Simulation summary

At the G0W0 from r2SCAN (with r2SCAN's spin-orbit coupling added) level, magnesium zirconate (MgZrO3) (R-3, rhombohedral) shows a calculated Eg^dir (G0W0+SOC) of 7.04 eV and a calculated energy of the minimum direct gap above Eg in G₀W₀ with SO coupling of 0.02 eV.
According to G0W0 from r2SCAN (with r2SCAN's spin-orbit coupling added), delafossite AgO2Sc (R-3m, rhombohedral) has a calculated Eg^dir (G0W0+SOC) of 4.32 eV and a calculated energy of the minimum direct gap above Eg in G₀W₀ with SO coupling of 0.63 eV.
According to G0W0 from r2SCAN (with r2SCAN's spin-orbit coupling added), ordered Ba0.75Sr0.25O (Pm-3m, cubic) has a calculated Eg^dir (G0W0+SOC) of 3.95 eV and a calculated energy of the minimum direct gap above Eg in G₀W₀ with SO coupling of 0.00 eV.
According to G0W0 from r2SCAN (with r2SCAN's spin-orbit coupling added), La2SrTe4 (I-42d, tetragonal) has a calculated Eg^dir (G0W0+SOC) of 2.03 eV and a calculated energy of the minimum direct gap above Eg in G₀W₀ with SO coupling of 0.00 eV.
According to G0W0 from r2SCAN (with r2SCAN's spin-orbit coupling added), GaMg2N4Sb (Pc, monoclinic) has a calculated Eg^dir (G0W0+SOC) of 3.26 eV and a calculated energy of the minimum direct gap above Eg in G₀W₀ with SO coupling of 0.00 eV.
According to G0W0 from r2SCAN (with r2SCAN's spin-orbit coupling added), B2O6Pb2Zn (C2/m, monoclinic) has a calculated Eg^dir (G0W0+SOC) of 4.71 eV and a calculated energy of the minimum direct gap above Eg in G₀W₀ with SO coupling of 0.62 eV.
According to G0W0 from r2SCAN (with r2SCAN's spin-orbit coupling added), LiZnGaSe3 (Cm) has a calculated Eg^dir (G0W0+SOC) of 2.93 eV and a calculated energy of the minimum direct gap above Eg in G₀W₀ with SO coupling of 0.00 eV.
At the G0W0 from r2SCAN (with r2SCAN's spin-orbit coupling added) level, gallium antimonide-I shows a calculated Eg^dir (G0W0+SOC) of 0.57 eV and a calculated energy of the minimum direct gap above Eg in G₀W₀ with SO coupling of 0.00 eV.